Computed values

Within r2SCAN+D3(BJ), TiBr₂Cl (space group Amm2) is found to have a calculated band gap of 0.47 eV. Within r2SCAN, CoNi7Si2 (space group I4/mmm) (remark: not the ground state) is found to have a net moment of 0.35 μB/atom.